Calculated properties

When Ti<sub>2</sub>Mo<sub>3</sub>Si<sub>3</sub> (Ibam) is calculated with r2SCAN, the E<sub>form</sub> is -0.62 eV/atom.
We ran r2SCAN on a neutral Nb vacancy (site 4 of 4) in Nb2MoAlC2 (P3m1) (48-atom cell) and found that its average displacement of first-nearest-neighbor atoms away from the defect site is 0.043 Å.